First-principles data

Compound	Case	Theory	VBM depth below vacuum [eV]
CdI2	2D form	PBEsol	6.3